Simulation summary

Task: estimate the HSE06 on r²SCAN geometries result for interstitial chlorine atom at a 90° Shockley partial dislocation in cubic Si (Fd-3m) (Burgers vector 1/6⟨112⟩, line along ⟨110⟩, glide plane (111), core structure: glide set, with the double-period reconstruction, one defect per 15.4 Å of line) (remark: the same calculation in r2SCAN missed its lab check).
Answer: dislocation binding energy of the defect with charge +1, positive if attractive 1.75 eV